DFT results

| compound | symmetry | case | theory | remark | E_form [eV/atom] |
|---|---|---|---|---|---|
| Ge1 O5 Y2 | C2/c | - | PBEsol | - | -2.99 |
| ScPt3Ga3 | R-3 | - | r2SCAN | - | -0.89 |
| Al1 Mo1 Ti1 W1 | F-43m | - | PBEsol | - | -0.12 |
| NbGe | P213 | - | r2SCAN+SOC | - | -0.39 |
| MoPd2Ge3 | Pmc21 | - | PET-OMat-S (machine-learned potential) | - | -0.32 |
| Ge1 Ir1 Sr2 | R3m | - | r2SCAN+rVV10+SOC | doubtful: it includes the strain energy of another functional's geometry | -0.51 |
| C3 N1 Ti3 V1 | R3m | - | MS-B86bl | doubtful: it includes the strain energy of another functional's geometry | -1.01 |
| As2 Bi1 Y3 | P-3m1 | - | r2SCAN | - | -1.58 |
| N5 Nb4 | I4/m | - | PBEsol | - | -1.22 |
| MnAsSe4 | C2/m | sheet, 1 layer | LDA | doubtful: it includes the strain energy of another functional's geometry | -0.10 |
| S3 Sc8 Se6 Te3 | P2/m | - | MACE-MPA-0+D3(BJ) (machine-learned potential) | - | -1.61 |
| In1 Pt2 Y2 | P4/mbm | - | PET-MAD-S 1.6 (machine-learned potential) | - | -1.20 |
| H1 K1 Te1 | P1 | - | HSE06 | doubtful | -0.63 |
| As3 Sr1 | C2/m | - | HSE06 | doubtful: it includes the strain energy of another functional's geometry | -0.70 |
| Ca1 F12 Sb2 | P-1 | two-dimensional (2D) nanosheet, 1 layer | LDA | - | -2.68 |
| As3 Bi6 Sb1 Se4 | P1 | - | PET-MAD-S 1.6 (machine-learned potential) | - | -0.15 |
| Ir1 Sb2 Zr6 | P-62m | - | PET-OMat-S (machine-learned potential) | - | -0.68 |
| Ge1 Mg2 O6 Si1 | C2/m | - | rSCAN | doubtful: it includes the strain energy of another functional's geometry | -2.58 |
| Ge6 Ta1 Zr2 | C222 | - | TPSS | doubtful: it includes the strain energy of another functional's geometry | -0.54 |
| Mn2Ru5RhGa4 | Cm | - | SevenNet-l3i5 (machine-learned potential) | not the ground state | -0.28 |
| Al1 La1 Nb1 O8 Ta1 | P2 | - | HSE06 | - | -3.06 |
| V7Mo2 | C2/m | - | PET-OMAD-S (machine-learned potential) | - | -0.08 |
| Cl1 La1 Se1 | Pnma | - | LDA | doubtful: it includes the strain energy of another functional's geometry | -2.36 |
| Co1 Ni1 Sn1 Zr1 | F-43m | - | PBEsol | - | -0.46 |
| Cr1 P1 S3 Te1 | C2/m | - | r2SCAN+rVV10 | - | -0.54 |
| Co2 Rb2 Rh1 S4 | Fmmm | - | PET-OMat-S (machine-learned potential) | - | -0.69 |
| F1 Mn1 S5 | P1 | - | LDA | doubtful: it includes the strain energy of another functional's geometry | -0.54 |
| Ag2 As1 S4 Tl1 | I222 | - | LDA | - | -0.19 |
| Ni2 Sc1 Ti1 | P4/mmm | - | MACE-MPA-0 (machine-learned potential) | - | -0.44 |
| LiFeSnPbO6 | R3 | - | r2SCAN | doubtful: the run may have ended in a false, metastable or unconverged electronic or spin state | -1.56 |
| Al2 As1 Ga3 In1 N3 P2 | P1 | - | PET-OMat-S (machine-learned potential) | - | -0.24 |
| Fe5Al3B2 | P4/mbm | - | PBEsol | - | -0.36 |